Computed values

Q: What does r²SCAN+rVV10 give for a cluster of 5 zinc atoms on an octahedrally coordinated (1T) SnS2 monolayer (lowest flat-lying form) (remark: the flat form isn't level)?
A: The shortest Zn-Zn distance in the cluster is 2.38 Å, the shortest distance to a surface S atom is 2.32 Å, the Q_Bader of the cluster is 2.01 e, the sum of the Hirshfeld spin moments of the cluster atoms is 0.0 μB and the metal–support adhesion energy of the whole cluster, with the free cluster held in its adsorbed shape (positive if bound) is 3.50 eV.

Q: What does r²SCAN+rVV10 give for a 3-atom Zn cluster on α-cristobalite SiO2(101) with 4.9 F per nm² (lowest flat-lying form) (remark: the flat form isn't level)?
A: The shortest Zn-Zn distance in the cluster is 2.72 Å, the shortest distance to a surface F atom is 3.21 Å, the Q_Bader of the cluster is 0.09 e, the sum of the Hirshfeld spin moments of the cluster atoms is 0.0 μB and the metal–support adhesion energy of the whole cluster, with the free cluster held in its adsorbed shape (positive if bound) is 0.33 eV.